First-principles data

According to HSE06, the Se_Si–In_Si pair in Si has a pair binding energy (Fermi level at the valence band maximum, > 0 is attractive) of 1.45 eV, a pair binding energy (Fermi level in the middle of the gap, > 0 is attractive) of 1.56 eV, a pair binding energy (Fermi level at the conduction band minimum, > 0 is attractive) of 0.95 eV and a pair binding energy (neutral pair from neutral constituents, > 0 is attractive) of 1.96 eV. At the r2SCAN level, the O_i–Al_Ga pair in beta-Ga2O3 (C2/m, #12) shows a pair binding energy ((Al_Ga-O_i)^+ formed from Al_Ga^0 + O_i^+, > 0 is attractive) of 0.10 eV, a pair binding energy ((Al_Ga-O_i)^0 formed from Al_Ga^0 + O_i^0, > 0 is attractive) of 0.12 eV and a pair binding energy ((Al_Ga-O_i)^2- formed from Al_Ga^0 + O_i^2-, > 0 is attractive) of 0.18 eV. According to r2SCAN, a vacancy of O next to interstitial H in monoclinic HfO2 (P21/c) (remark: the atom fills the vacancy) has a pair binding energy ((V_O-H_i)^+ formed from V_O^0 + H_i^+, > 0 is attractive) of 3.01 eV. At the HSE06 level, the F_i–Ti_Zr pair in monoclinic ZrO2 (remark: Ti_Zr–F_i(+1) can rearrange into a lower defect; Ti_Zr–F_i(+1) is lower with its parts further apart; the host may rearrange around Ti_Zr–F_i(+1); a lower state of Ti_Zr–F_i(+1) may be missing; Ti_Zr–F_i can rearrange into a lower defect; F_i(+1) can rearrange into a lower defect; F_i can rearrange into a lower defect) shows a pair binding energy ((Ti_Zr-F_i)^+ formed from Ti_Zr^0 + F_i^+, > 0 is attractive) of 0.17 eV. According to r2SCAN, the N_O–N_O pair in hexagonal GeO2 (remark: the host may rearrange around N_O–N_O(+2)) has a pair binding energy ((N_O-N_O)^2+ formed from N_O^+ + N_O^+, > 0 is attractive) of 2.92 eV. At the HSE06 level, the Ta_Hf–La_Hf pair in ZrHfO4 (Pc, #7) (ordered alloy structure) (remark: the host may rearrange around La_Hf–Ta_Hf(+2); the host may rearrange around La_Hf(+2)) shows a pair binding energy (Fermi level at the host's own trapped hole's level, > 0 is attractive) of -0.09 eV. At the HSE06 level, the O_C–As_Si pair in 4H-SiC shows a pair binding energy ((As_Si-O_C)^3+ formed from As_Si^+ + O_C^2+, > 0 is attractive) of -1.65 eV, a pair binding energy ((As_Si-O_C)^2+ formed from As_Si^+ + O_C^+, > 0 is attractive) of 0.38 eV and a pair binding energy ((As_Si-O_C)^+ formed from As_Si^+ + O_C^0, > 0 is attractive) of 2.09 eV. According to r2SCAN, the Te_As–B_Ga pair in GaAs has a pair binding energy ((B_Ga-Te_As)^+ formed from B_Ga^0 + Te_As^+, > 0 is attractive) of 0.02 eV. According to PBE0, Hf on Al's site next to Mg on Al's site in α-Al2O3 (R-3c) has a pair binding energy ((Hf_Al-Mg_Al)^+ formed from Hf_Al^+ + Mg_Al^0, > 0 is attractive) of 0.25 eV, a pair binding energy ((Hf_Al-Mg_Al)^0 formed from Hf_Al^+ + Mg_Al^-, > 0 is attractive) of 0.57 eV, a pair binding energy ((Hf_Al-Mg_Al)^- formed from Hf_Al^0 + Mg_Al^-, > 0 is attractive) of 0.13 eV and a pair binding energy ((Hf_Al-Mg_Al)^2- formed from Hf_Al^- + Mg_Al^-, > 0 is attractive) of -0.15 eV. According to r2SCAN, the V_O–Mg_Si pair in alpha-quartz SiO2 has a pair binding energy ((Mg_Si-V_O)^+ formed from Mg_Si^- + V_O^2+, > 0 is attractive) of 4.06 eV, a pair binding energy ((Mg_Si-V_O)^- formed from Mg_Si^- + V_O^0, > 0 is attractive) of 2.57 eV and a pair binding energy ((Mg_Si-V_O)^2- formed from Mg_Si^2- + V_O^0, > 0 is attractive) of 0.54 eV. At the HSE06 level, the Fe_Ga–As_N pair in GaN shows a pair binding energy (Fermi level at the valence band maximum, > 0 is attractive) of 0.99 eV, a pair binding energy (Fermi level in the middle of the gap, > 0 is attractive) of 0.21 eV, a pair binding energy (Fermi level at the conduction band minimum, > 0 is attractive) of 0.32 eV and a pair binding energy (neutral pair from neutral constituents, > 0 is attractive) of 0.21 eV. At the HSE06 level, the Sc_Al–Ga_Al pair in AlN shows a pair binding energy (Fermi level at the valence band maximum, > 0 is attractive) of -0.01 eV, a pair binding energy (Fermi level in the middle of the gap, > 0 is attractive) of -0.01 eV, a pair binding energy (Fermi level at the conduction band minimum, > 0 is attractive) of -0.01 eV and a pair binding energy (neutral pair from neutral constituents, > 0 is attractive) of -0.01 eV. At the HSE06 level, the Ti_Si–Mg_Si pair in beta-Si3N4 (P6_3/m, #176) shows a pair binding energy (Fermi level in the middle of the gap, > 0 is attractive) of 0.18 eV and a pair binding energy (neutral pair from neutral constituents, > 0 is attractive) of 0.63 eV. At the HSE06 level, the S_O–S_O pair in ZnO (remark: the host may rearrange around S_O(+2)) shows a pair binding energy (Fermi level at the valence band maximum, > 0 is attractive) of 0.74 eV. According to HSE06, the F_i–B_Ge pair in zinc-blende SiGe (F-43m, #216) (ordered alloy structure) (remark: B_Ge–F_i can rearrange into a lower defect; F_i can rearrange into a lower defect) has a pair binding energy ((B_Ge-F_i)^2- formed from B_Ge^- + F_i^-, > 0 is attractive) of -0.29 eV. At the HSE06 level, the Si_In–P_In pair in InP shows a pair binding energy (Fermi level at the valence band maximum, > 0 is attractive) of -0.70 eV, a pair binding energy (Fermi level in the middle of the gap, > 0 is attractive) of -0.15 eV, a pair binding energy (Fermi level at the conduction band minimum, > 0 is attractive) of 0.57 eV and a pair binding energy (neutral pair from neutral constituents, > 0 is attractive) of 0.57 eV. According to HSE06, B on N's site next to B on N's site in h-BN (P63/mmc) has a pair binding energy ((B_N-B_N)^0 formed from B_N^0 + B_N^0, > 0 is attractive) of 3.16 eV, a pair binding energy ((B_N-B_N)^- formed from B_N^- + B_N^0, > 0 is attractive) of 2.66 eV and a pair binding energy ((B_N-B_N)^2- formed from B_N^- + B_N^-, > 0 is attractive) of 1.07 eV. At the HSE06 level, the Y_La–Ge_La pair in hexagonal La2O3 (P-3m1, #164) (remark: Ge_La–Y_La(-1) has rearranged away from the named sites; the host may rearrange around Ge_La–Y_La(-1)) shows a pair binding energy ((Ge_La-Y_La)^- formed from Ge_La^- + Y_La^0, > 0 is attractive) of 0.12 eV. At the PBE0 level, interstitial F next to interstitial F in InGaZnO4 (P2/m) (an ordered alloy) (remark: F_i can rearrange into a lower defect) shows a pair binding energy ((F_i-F_i)^0 formed from F_i^0 + F_i^0, > 0 is attractive) of 2.57 eV and a pair binding energy ((F_i-F_i)^2- formed from F_i^- + F_i^-, > 0 is attractive) of 0.48 eV. According to HSE06, the Si_Y–Al_Y pair in cubic Y2O3 (Ia-3, #206) (remark: some electrons of Al_Y–Si_Y(-2) may be the host's own; some electrons of Si_Y(-2) may be the host's own) has a pair binding energy (Fermi level at the conduction band minimum, > 0 is attractive) of 0.17 eV. According to HSE06, a vacancy of In next to a vacancy of O in bixbyite In2O3 (Ia-3) has a pair binding energy ((V_In-V_O)^- formed from V_In^3- + V_O^2+, > 0 is attractive) of 3.12 eV.